Formula & Symmetry & Case & Method & Density of states within about 0.4 eV of the Fermi energy [states/eV per atom] \\
\hline
HfGaAlTl & F222 & - & LDA & 0.287 \\
Ba8AuAg3 & R-3m & neutral Ba vacancy (next to 2 Ag and 1 Au), 24-atom cell & AM05 & 0.693 \\
TiAuIn2 & P4/mmm & Cd_In, on 1 of 16 sublattice sites & r2SCAN & 0.543 \\
La2SeSTe4 & Pm & - & HSE06+D3(BJ) & 0.158 \\